crystal, symmetry, case, functional, remark, result, measured
rhombohedral Al₄C₃, -, "W atom occupying an Al lattice site (4-fold site), 1 in 28", HSE03, "doubtful: the moment doesn't fit the electron count, so bands are partly filled on this k-mesh", calculated widest gap near the Fermi level 1.169 eV; calculated gap between filled and empty levels 0.000 eV; net spin moment of the cell 1.5 μB; largest spin moment on one atom 0.736 μB, undoped Al4C3 (R-3m): band gap 3.0 eV (approximate value)
rhombohedral KYIn₂Br₆, R3, "neutral antisite Y on the In sublattice (site 1 of 2), 30-atom cell", MS0, -, net spin moment of the cell 2 μB; largest spin moment on one atom 0.511 μB, -